Simulation summary

Q: What does r²SCAN give for AsTe2 (C2/m) (remark: doubtful: the cell's symmetry or starting geometry may have kept it from a lower structure)?
A: The cell length a is 15.05 Å, the length of lattice vector b is 4.062 Å and the length of lattice vector c is 6.199 Å.

Q: What does MACE-MPA-0 (machine-learned potential) give for a neutral In vacancy in AuIn (P2₁/m) (gold-rich, 24 atoms/cell)?
A: The defect formation enthalpy ΔH_f is 0.5 eV.

Task: estimate the r2SCAN+D3(BJ) result for a sheet of VSe2 (P-6m2) (3 layers).
Answer: maximum local spin moment 1.107 μB

Task: estimate the HSEsol result for the EuPd₃ (1 1 1) surface (Pm3̄m) (4.7 Å thick film) (remark: doubtful: it includes the strain energy of another functional's geometry).
Answer: surface energy per unit area 1.2 J/m^2

Q: What does HSE give for the TiMoC (112̄0) surface (R3m) (9.1 Å thick film)?
A: The vacuum work function is 3.3 eV.

Task: estimate the r2SCAN+SOC result for a neutral Ca vacancy in NaCaCoH6 (F-43m) (36-atom cell).
Answer: calculated max. energy gap near E_F 1.802 eV and calculated E_gap (HOMO-LUMO) 0.000 eV

Task: estimate the HISS result for the Ir₂NiCu₂Al₅ (0 1 0) surface (Amm2) (4.2 Å thick film).
Answer: calculated energy gap 0.0 eV

Task: estimate the GGA-PBEsol result for the orthorhombic perovskite NaOsO₃ (0 0 1) surface (10.6 Å thick film).
Answer: D(E) averaged from about 0.2 eV below to about 0.2 eV above E_F 0.415 states/eV per atom

Q: What does GGA-PBEsol give for HfZn₃Al₂Ga (C2/m)?
A: The mean atomic volume is 18 Å^3/atom.

Q: What does GGA-PBEsol give for Zn-site Sb (next to 3 S and 1 Te) in Zn₄SSeTe₂ (R3m) (on 1 of 16 sublattice sites) (remark: doubtful: the moment doesn't fit the electron count, so bands are partly filled on this k-mesh)?
A: The calculated max. energy gap near E_F is 0.403 eV and the calculated E_gap (HOMO-LUMO) is 0.000 eV.

Q: What does LDA give for the NbMo₂ (101̄0) surface (P3̄m1) (11.6 Å thick film)?
A: The D(E) averaged from about 0.2 eV below to about 0.2 eV above E_F is 0.778 states/eV per atom.

Q: What does HISS+SOC give for the (010) surface of Cd2STe (Pmc21) (7.5 Å film)?
A: The calculated minimum direct energy gap is 1.951 eV.

Task: estimate the GGA-PBEsol result for a neutral O interstitial in PtPbAsO6 (P312) (27-atom cell).
Answer: D(E) averaged from about 0.4 eV below to about 0.4 eV above E_F 0.279 states/eV per atom

Task: estimate the rSCAN result for Pt-site Au in PtAg₃ (Pm3̄m) (on 1 of 8 sublattice sites).
Answer: D(E) averaged from about 0.4 eV below to about 0.4 eV above E_F 0.260 states/eV per atom

Q: What does OFR2 give for a Re substitutional in body-centered cubic W (on 1 of 32 sublattice sites)?
A: The D(E) averaged from about 0.4 eV below to about 0.4 eV above E_F is 0.549 states/eV per atom.

Q: What does PET-OMat-S (machine-learned potential) give for Zr-site Ta in LiZrPdAl (F4̄3m) (on 1 of 8 sublattice sites)?
A: The ΔE_sub is 1.4 eV.

Task: estimate the r2SCAN+SOC result for CaRuGa2 (Pnma).
Answer: calculated energy gap 0.0 eV

Q: What does GGA-PBEsol give for the Sc₄HfN₅ (0 1 0) surface (Immm) (6.7 Å thick film) (remark: doubtful)?
A: The vacuum work function is 2.5 eV.

Task: estimate the GGA-PBEsol result for Ti₇Fe₄Co₂ (C2/m).
Answer: total magnetic moment per atom 0.3 Bohr magnetons per atom

Q: What does PET-MAD-S 1.6 (machine-learned potential) give for BaPd2Al (Pmmn)?
A: The G_VRH is 18.86 GPa, the VRH-averaged elastic modulus E is 49.71 GPa, the isotropic Poisson ratio (VRH) is 0.318, the longitudinal wave velocity of the polycrystalline aggregate is 3.278 km/s, the polycrystalline transverse sound velocity is 1.695 km/s and the Debye temperature Θ_D from the average sound velocity is 196.3 K.

Q: What does r2SCAN+SOC give for P-site S (site 1 of 2) in Ga₄NP₃ (Pmm2) (on 1 of 12 sublattice sites)?
A: The calculated max. energy gap near E_F is 0.331 eV and the calculated E_gap (HOMO-LUMO) is 0.000 eV.

Task: estimate the r²SCAN result for the (001) surface of Cs4CaF5 (I4/m) (4.5 Å film).
Answer: vacuum work function 1.7 eV

Q: What does AM05 give for OsIn3 (P42/mnm)?
A: The mean atomic volume is 22 Å^3/atom.

Task: estimate the GGA-PBEsol result for P-site Se in K₂AuP (Cmcm) (on 1 of 8 sublattice sites) (remark: doubtful).
Answer: ΔE_sub -0.3 eV

Task: estimate the HSEsol result for Ce-site Sm in CeMnNi₄ (F4̄3m) (on 1 of 4 sublattice sites) (remark: doubtful: the run may have ended in a false, metastable or unconverged electronic or spin state).
Answer: DOS spin polarization near E_F -12.30 % and net spin magnetization integrated over the cell 28.15 μB

Task: estimate the r²SCAN result for a neutral Hf vacancy in a sheet of Hf₂TiSe₂Te₄ (27-atom simulation cell).
Answer: thickness d from the bottommost to the topmost atom 4.005 Å, mean outward NN displacement Δr around the defect 0.285 Å and greatest distance moved by any host atom 1.192 Å

Q: What does PBEsol+U give for Ta substituting for U in UO3 (P212121) (1 in 8)?
A: The net spin magnetization integrated over the cell is 1 μB and the maximum local spin moment is 0.538 μB.

Task: estimate the r²SCAN result for Cu₁₂Al₃Ge (Im3̄m).
Answer: ΔH_f -0.1 eV/atom

Task: estimate the HSE result for the Au₄Ag (1 1 0) surface (C2/m) (3.4 Å thick film).
Answer: calculated energy gap 0.0 eV

Q: What does LDA give for a neutral P interstitial in Na₃Ca₃AlP₄ (P6₃mc) (supercell size: 44 atoms, reference: pure elements) (remark: doubtful: it includes the strain energy of another functional's geometry)?
A: The defect formation enthalpy ΔH_f is 1.1 eV.

Q: What does r²SCAN give for Ti₇PtC₅ (Cm) (dopants far apart)?
A: The minimum Pt–Pt separation is 5.172 Å.

Task: estimate the HSE result for Cd₅Pb₃S₂Se₂Te₄ (Fmmm).
Answer: calculated energy gap 0.0 eV